Calculated properties

Pb2Zr3O8 (C2/m); hybrid DFT (HSE06); unit cell dimension a: 12.60 Å; unit-cell edge length b: 6.456 Å; unit-cell edge length c: 5.543 Å; ρ: 6.406 g/cm3; mean nearest-neighbor separation: 2.121 Å; lattice parameter β (conventional cell): 110.2 deg
ZrTiSe3Te (Cm); r²SCAN+rVV10; unit cell dimension a: 14.13 Å; unit-cell edge length b: 3.729 Å; unit-cell edge length c: 6.469 Å; ρ: 5.490 g/cm3; mean nearest-neighbor separation: 2.625 Å; lattice parameter β (conventional cell): 116.7 deg
K<sub>2</sub>MnGeF<sub>6</sub> (R-3), -1% (0001) biaxial strain; hybrid DFT (HSE06); unit cell dimension a: 6.048 Å; unit-cell edge length c: 14.91 Å; ρ: 3.373 g/cm3; mean nearest-neighbor separation: 2.242 Å; minimum distance from F to its nearest neighbors: 2.114 Å; longest F–X distance (X = first-shell neighbor): 2.221 Å
ZrPdAuIn (F-43m), -2% (111) biaxial strain; DFT (r2SCAN); unit cell dimension a: 6.634 Å; ρ: 11.60 g/cm3; mean nearest-neighbor separation: 2.843 Å; minimum distance from Zr to its nearest neighbors: 2.845 Å; longest Zr–X distance (X = first-shell neighbor): 2.953 Å; strain component in the direction normal to (111): 1.970 %